Calculated properties

With r2SCAN meta-GGA, we obtain for Cs2ThSnS4 (P2/m) a ⟨d_NN⟩ (Cs site, 6-fold coordination) of 3.530 Å.
With r2SCAN meta-GGA, we obtain for monoclinic ScGaCs₂O₄ (P2/m) a ⟨d_NN⟩ (Cs site, 6-fold coordination) of 2.982 Å.